First-principles data

Br3Cl3Cs4Ge (R3c) by r²SCAN+rVV10 → formation energy from the elements -1.82 eV/atom
GeMg2Pd4Si (P4/mmm) by DFT-r2SCAN → formation energy from the elements -0.58 eV/atom
As2RhRu (Pmn2_1) by DFT-r2SCAN → formation energy from the elements -0.45 eV/atom
NaP2Re (P6_3/mmc) by r²SCAN+rVV10 → formation energy from the elements -0.46 eV/atom